Simulation summary

## NbVTa₂O₁₀ (No. 38)
DFT-PBE results
mean distance from V to its 5 nearest neighbours: 1.833 Å

## TaVO5 (P2/m)
DFT-PBE results
mean distance from V to its 5 nearest neighbours: 1.826 Å